DFT results

monoclinic ordered Zr0.25Ti0.75Se3 (Cm)
functional: HSE06+D3
minimum distance from Zr to its nearest neighbors: 2.676 Å
longest Zr–X distance (X = first-shell neighbor): 2.873 Å

monoclinic Zr6CN5 (C2/m)
functional: DFT-r2SCAN
minimum distance from Zr to its nearest neighbors: 2.272 Å
longest Zr–X distance (X = first-shell neighbor): 2.341 Å

hexagonal intermetallic Zr2Pt2GaAl (P-6m2), shear strain of +6.75% between the [1-100] and [0001] directions
functional: DFT-r2SCAN
remark: doubtful
minimum distance from Zr to its nearest neighbors: 2.888 Å

monoclinic ordered Hf0.5Zr0.5Ag4 (C2/m)
functional: DFT-r2SCAN
minimum distance from Zr to its nearest neighbors: 2.932 Å
longest Zr–X distance (X = first-shell neighbor): 2.974 Å

monoclinic hafnium zirconium titanium selenide HfZrTiSe6 (Cm)
functional: HSE06+D3
minimum distance from Zr to its nearest neighbors: 2.656 Å
longest Zr–X distance (X = first-shell neighbor): 2.694 Å

monoclinic Ge2ZrF8 (C2/m)
functional: r2SCAN+rVV10
minimum distance from Zr to its nearest neighbors: 2.016 Å
longest Zr–X distance (X = first-shell neighbor): 2.036 Å

monoclinic zirconium nickel sulfide Zr2NiS4 (Cm)
functional: DFT-r2SCAN
minimum distance from Zr to its nearest neighbors: 2.534 Å
longest Zr–X distance (X = first-shell neighbor): 2.914 Å